Computed values

Calculations on the Sc_Al substitutional defect in the Σ11(113)[1-10] STGB of AuCu3-type Al3Sc (Al site at 3.8 Å from the GB plane, 1 antisite/1.11 nm²) with r2SCAN meta-GGA (remark: not checked against measurements) yield a solute segregation energy, referenced to a substitutional site in bulk Al3Sc (negative values favour segregation) of -0.23 eV.